Computed values

When a Si interstitial defect (Si_i) in Zn7MgSe8 (F-43m, no. 216) (ordered phase of the alloy) is calculated with DFT (r2SCAN) (remark: the guest may have taken a host atom's site), the closest silicon–selenium distance, charge state +4 is 2.30 Å.